Computed values

monoclinic Ag1 Co1 F4 (#10), Ni$_{\mathrm{Co}}$ defect, 1/4 substitution | GGA-PBEsol | total spin moment per cell 3 μB | maximum atom-resolved spin moment 2.910 μB
orthorhombic Cr1 Sb1 Se3 (#62), Sn$_{\mathrm{Sb}}$ defect, 1/8 substitution | r2SCAN+rVV10 | total spin moment per cell 23 μB | maximum atom-resolved spin moment 3.033 μB
α-PbO2-type SnO2 (Pbcn), Au substituting for Sn, 12.5% Au | GGA-PBEsol | total spin moment per cell 0.981 μB | maximum atom-resolved spin moment 0.358 μB
monoclinic Al2 Ca1 O4 (#11), vanadium substituting for Ca, 1/4 substitution | r2SCAN meta-GGA | total spin moment per cell 3 μB | maximum atom-resolved spin moment 2.451 μB
NpOSe (P4/nmm), P substituting for Se, 1 in 8 | HSE06 hybrid DFT | total spin moment per cell 23.15 μB | maximum atom-resolved spin moment 2.823 μB
rhombohedral S3 Sc2 (#148), Zr$_{\mathrm{Sc}}$ defect (site 1 of 3), 1/12 substitution | r2SCAN meta-GGA | total spin moment per cell 1 μB | maximum atom-resolved spin moment 0.344 μB
Ag2CrGaO4 (C2/m), neutral Ag vacancy, 32-atom cell | GGA-PBEsol (remark: doubtful) | total spin moment per cell 0.137 μB | maximum atom-resolved spin moment 2.336 μB
monoclinic B1 C4 Cs1 N4 (#15), neutral V$_{\mathrm{B}}$ defect, cell size N$_{atoms}$ = 40 | GGA-PBEsol | total spin moment per cell 1 μB | maximum atom-resolved spin moment 0.086 μB
2H-ScCuO2 (P63/mmc), W substituting for Sc, 1 in 8 | WC | total spin moment per cell 3 μB | maximum atom-resolved spin moment 2.070 μB
Ruddlesden-Popper Ba$_{2}$ZrO$_{4}$ (#139), W$_{\mathrm{Zr}}$ defect, 1/5 substitution | GGA-PBEsol (remark: doubtful: the moment doesn't fit the electron count, so bands are partly filled on this k-mesh) | total spin moment per cell 1.778 μB | maximum atom-resolved spin moment 0.683 μB
orthorhombic Al1 Cu2 In1 O4 (#44), Mg$_{\mathrm{Al}}$ defect, 1/4 substitution | GGA-PBEsol | total spin moment per cell 1 μB | maximum atom-resolved spin moment 0.115 μB
wurtzite-stannite Cu$_{2}$HgSiS$_{4}$, Mo$_{\mathrm{Hg}}$ defect, 1/4 substitution | r2SCAN meta-GGA | total spin moment per cell 2 μB | maximum atom-resolved spin moment 1.307 μB
triclinic Ba2 La1 O6 Ru1 (#2), neutral Ba$_{\mathrm{i}}$ defect, cell size N$_{atoms}$ = 30 | r2SCAN meta-GGA (remark: not the ground state) | total spin moment per cell 7 μB | maximum atom-resolved spin moment 1.504 μB
MgO (Fm-3m), Nb substituting for Mg, 3.7% Nb | GGA-PBEsol | total spin moment per cell 3 μB | maximum atom-resolved spin moment 1.586 μB
tetragonal H5 Mg1 Rb3 (#140), Au$_{\mathrm{Mg}}$ defect, 1/4 substitution | PBEsol+D3 | total spin moment per cell 0.999 μB | maximum atom-resolved spin moment 0.159 μB
α-quartz GeO$_{2}$ (#152), Cd$_{\mathrm{Ge}}$ defect, 16.7% Cd-doped | PBEsol+SOC | total spin moment per cell 2 μB | maximum atom-resolved spin moment 0.421 μB | maximum absolute local orbital moment 0.006 μB
rhombohedral Cr1 F6 Tl1 (#148), neutral Xe$_{\mathrm{i}}$ defect, cell size N$_{atoms}$ = 32 | GGA-PBEsol | total spin moment per cell 11.93 μB | maximum atom-resolved spin moment 2.658 μB
trigonal Ca2 Mg1 O3 (#164), Ga$_{\mathrm{Mg}}$ defect, 1/4 substitution | r2SCAN+rVV10 | total spin moment per cell 0.987 μB | maximum atom-resolved spin moment 0.310 μB
ZnMn2Te4 (I41/amd), Cd substituting for Zn, 1 in 4 | HISS | total spin moment per cell 32 μB | maximum atom-resolved spin moment 4.504 μB
trigonal Al1 As1 Ga1 P1 (#156), Si$_{\mathrm{P}}$ defect, 1/9 substitution | GGA-PBEsol (remark: doubtful) | total spin moment per cell 0.113 μB | maximum atom-resolved spin moment 0.009 μB
double perovskite Sr$_{2}$CoNbO$_{6}$ (#225), neutral V$_{\mathrm{Sr}}$ defect, cell size N$_{atoms}$ = 40 | GGA-PBEsol | total spin moment per cell 2.001 μB | maximum atom-resolved spin moment 0.374 μB
langasite-type Ca$_{3}$Al$_{3}$Si$_{2}$NbO$_{14}$, Co$_{\mathrm{Al}}$ defect, 1/6 substitution | optB88-vdW | total spin moment per cell 4 μB | maximum atom-resolved spin moment 2.858 μB
monoclinic O6 Ta2 V1 (#12), neutral Vac$_{\mathrm{V}}$ defect, cell size N$_{atoms}$ = 36 | r2SCAN+D3(BJ) | total spin moment per cell 7 μB | maximum atom-resolved spin moment 2.263 μB
monoclinic Co5 Fe4 Ni7 (#10), Cr$_{\mathrm{Fe}}$ defect (site 4 of 4), 1/8 substitution | r2SCAN meta-GGA (remark: doubtful) | total spin moment per cell 50.13 μB